Formula & Symmetry & Case & measured & Functional & Result \\
\hline
NaYSSe & R3m & - & - & DFT (r2SCAN) & ΔH$_f$ -2.1 eV atom⁻¹ \\
C4H10F4SiS2 & P21/c & - & - & r2SCAN+rVV10+SOC & volume 10 Å3/atom \\
PdCu$_8$ & I4/mmm & +2.4% uniaxial deformation along [001] & - & MVS & theoretical bandgap energy 0.0 eV \\
SrRhO$_3$ & Imma & - & - & MACE-MPA-0 (machine-learned potential) & volume 13 Å3/atom \\
Zn$_3$Sn$_3$S$_4$Se$_2$ & C2/m & - & - & PET-MAD-S 1.6 (machine-learned potential) & G$_{VRH}$ 17.73 GPa; Young's modulus (Voigt–Reuss–Hill average) 48.12 GPa; VRH Poisson's ratio 0.357; longitudinal wave velocity of the polycrystalline aggregate 3.849 km/s; transverse elastic wave velocity in the polycrystal 1.816 km/s; Debye temperature from elastic constants 218.5 K \\
Zr$_2$FeRh & Cmmm & - & - & BEEF-vdW & average DOS within approximately ±0.2 eV of the Fermi level 0.684 states/eV per atom; spin polarization P close to the Fermi level 32.45 %; maximum local spin moment 1.289 Bohr magnetons \\
Pb$_4$MgS$_2$Se$_3$ & R-3m & - & - & PET-OMat-S (machine-learned potential) & volume 27 Å3/atom \\
tetragonal LaVO4 & I41/amd & +2% uniaxial strain along [100], other dimensions held & - & DFT-PBEsol & strain-induced change in total energy 3.272 meV per atom; longitudinal stress in uniaxial tension (+) or compression (−) 3.489 GPa \\
AlBr$_2$I & C2/m & - & - & vdW-DF & conduction-band effective mass 1.21 mₑ \\
chalcopyrite CuAlS$_2$ & - & - & band gap = 3.6 eV (direct) & hybrid DFT (HSE06) & theoretical minimum direct energy gap 3.195 eV \\
Fr2NiH4 & I4/mmm & at 4.5 GPa & - & DFT (r2SCAN) & median optical transition energy E$_{med}$ 7.642 eV \\
HfZr$_2$SiC$_4$ & P3m1 & - & - & DFT-PBEsol & conduction-band effective mass 0.51 mₑ \\
C20H12Br2N4O4 & Cc & - & - & rVV10 & harmonic average of the effective mass of holes over crystal directions 2.967 mₑ \\
Mg2YSbO6 & R3 & - & - & WC & conduction-band effective mass 0.42 mₑ \\
CsAsH & C2/m & - & - & DFT (r2SCAN) & volume 30 Å3/atom \\
HfSnSe$_2$Te$_2$ & Cm & - & - & rVV10 & incompressibility 30 GPa \\
B5PAs2Sb2 & I-4m2 & - & - & rSCAN & harmonic average of the effective mass of holes over crystal directions 0.221 mₑ \\
C$_2$H$_6$Zn & P2$_1$/c & pressure: 2 GPa & - & HSE06+D3 & conduction-band effective mass 1.39 mₑ \\
RbKTe$_5$ & Cm & - & - & vdW-DF-C09 & ΔH$_f$ -0.6 eV atom⁻¹ \\
FeCoF$_6$ & R-3 & - & - & DFT-PBEsol & single-crystal elastic constant C13 18.26 GPa; single-crystal elastic constant C33 94.56 GPa; single-crystal elastic constant C44 35.79 GPa; maximum local spin moment 3.801 Bohr magnetons; VRH Poisson's ratio 0.021; longitudinal wave velocity of the polycrystalline aggregate 3.963 km/s \\
RaNiCl$_6$ & R-3m & - & - & BEEF-vdW & lowest zone-center optical phonon frequency (negative if imaginary) -36.79 cm⁻¹ \\
MgZrPt$_4$Ga$_2$ & Amm2 & +3% (001) biaxial strain & - & PET-OMAD-S (machine-learned potential) & strain-induced change in total energy 16.56 meV per atom; average in-plane stress (tensile positive) 5.607 GPa \\
ordered Sn$_{0.125}$Ge$_{0.625}$Si$_{0.25}$ & Pmm2 & - & - & PET-OMat-S (machine-learned potential) & volume 24 Å3/atom \\
Zr2WAg & P4/mmm & - & - & N12 & ΔH$_f$ 0.0 eV atom⁻¹ \\